DFT results

According to OFR2, Cu3Ru3NbIr (space group P3m1, trigonal) (remark: doubtful: it includes the strain energy of another functional's geometry) has an enthalpy of formation of 0.02 eV per atom.
At the HSE06 level, IrTe5 (space group C2/m, monoclinic) (remark: doubtful: it includes the strain energy of another functional's geometry) shows an enthalpy of formation of -0.15 eV per atom.